Crystal  Case  Functional  Result
NH3 on clean Co(0001)  not dissociated, surface concentration 1.19E14 cm-2  vdW-DF2  shortest bond from adsorbate N to surface Co 2.18 Å
Me-amd adsorbed on Co/Si-terminated CoSi(100)  Me-amd: N,N'-dimethylacetamidinate  rev-vdW-DF2  shortest N–Co bond length between adsorbate and surface 1.92 Å; shortest N–Si bond length between adsorbate and surface 1.83 Å; maximum C-N bond length within the adsorbate 1.47 Å; C–C bond distance in the adsorbate 1.51 Å